First-principles data

rev-vdW-DF2//r2SCAN+rVV10 predicts that CH2 adsorbed on β-Si3N4(0001) with 6.0 NH2 and 6.0 NH per nm² (coverage 0.67 per nm², intact) (remark: not checked against measurements; at best metastable, as a reacted form is lower in r2SCAN+rVV10) has an adsorption energy (negative if bound) of -1.90 eV.

optB88-vdW//r2SCAN+rVV10 predicts that the reaction O-H* + Ru(tmm)(CO)3 → O-Ru(CO)3(tmm·H)* (Ru(tmm)(CO)3 = tricarbonyl(trimethylenemethane)ruthenium) at a full inhibitor layer of butyltrihydroxysilane (bound by Si(nBu)(OH)3 → SiC4H11O3* + H*; 2.8 per nm²), less one molecule per cell, on methylated amorphous SiO2 (a model of SiOCH), with 2.8 Si-CH3 and 1.4 OH per nm² (1.45 nm² cell) (remark: not checked against measurements; a surface atom is drawn up, over an unknown barrier; one patch of a glass that a learned potential made; the slab may have a lower form) has a ΔE_rxn (separated reactants → adsorbed products) of -0.44 eV.

transition-state theory on RPBE with r2SCAN+rVV10's prefactor predicts that a lone copper adatom on a pseudomorphic Pd monolayer film on Ru(0001) (remark: not checked against measurements; the added element's arrangement is assumed) has a single-path hopping rate in the most favourable direction at 25 °C of 8.9e+10 s⁻¹.

RPBE ΔSCF on r2SCAN+rVV10 geometries predicts that a C atom (in C2H6In; bonded to 3 H and In) of the adsorbed product of the step InMe3 → InMe2* + Me* on bare (110)-oriented molybdenum surface (coverage 0.89 × 10¹⁴ cm⁻²) (remark: its lab check passed, but had no case like this; the product may have lower forms; a charge-transfer final state, so the main line may lie higher) has a C 1s core-electron binding energy (CEBE) from EF on a scale anchored to one measured line of 283.75 eV.

LAK on r2SCAN geometries gives an O atom (neighbours Zn at 1.93 Å (which has 3 O), Zn at 1.94 Å (4 O), Zn at 1.98 Å (4 O), Zn at 2.00 Å (5 O); H at 2.22 Å; 2.22 Å from the defect) at an O vacancy holding two H (charge +1; as two H on metals; the missing O was bonded to 1 In and 3 Zn; nearest metals Zn at 1.8 Å, Zn at 1.9 Å, Zn at 2.1 Å, In at 2.6 Å and Ga at 3.2 Å) in a-InGaZnO (In:Ga:Zn = 1:1:4) (remark: a learned potential made the glass; this form is never the stable one in HSE06) a one-third of the trace of the ¹⁷O hyperfine tensor of -47.0 MHz, a smallest-magnitude principal value of the ¹⁷O hyperfine tensor of -19.0 MHz, a ¹⁷O hyperfine coupling Ayy (intermediate-magnitude principal value) of -19.0 MHz and a largest-magnitude principal value of the ¹⁷O hyperfine tensor of -103 MHz.

PBE0-D3(BJ)//ωB97X-D3(BJ) gives the gas-phase dissociative electron attachment e⁻ + HNEtMe → CH3NHCHCH3 + H⁻ (parent molecule: ethylmethylamine) (remark: not checked against measurements) a minimum energy thermochemically required for the reaction at 0 K of 3.07 eV.

DFT-HSE06 predicts that a Mg dopant on a Hf site next to the H interstitial (Mg_Hf–Hᵢ) in m-hafnium oxide (charge 0, spin 1/2, about C1 symmetry, nucleus: H with 1 O at 0.99 Å, 1 Mg at 2.09 Å and 1 Hf at 2.48 Å, part of the defect, 2.93 Å from the atom with the most spin) (remark: this charge is never the stable one) has an isotropic ¹H HFCC a_iso of -0.44 MHz, an axial component b of the ¹H hyperfine tensor (with A∥ = a + 2b) of 2.42 MHz and an atomic spin population (Voronoi partitioning) of 0.000 electrons.

HSE06 on r2SCAN geometries gives an O atom (bonded to 1 In and 3 Zn; 3.31 Å from the defect) at an O vacancy holding one H (charge -1; as H on metal; the missing O was bonded to 2 In, 1 Ga and 1 Zn; nearest metals In at 2.0 Å, Zn at 2.0 Å, Ga at 2.5 Å, In at 2.6 Å and Zn at 3.1 Å) in amorphous In-Ga-Zn oxide (In:Ga:Zn = 1:3:6) (remark: such values missed their lab check; a learned potential made the glass; the structure isn't a minimum in HSE06; metals trap two of the electrons, and in HSE06 such forms are almost never as stable as charge +1; includes a lasting rearrangement of the glass) a ¹⁷O quadrupolar coupling constant C_Q of -2.44 MHz.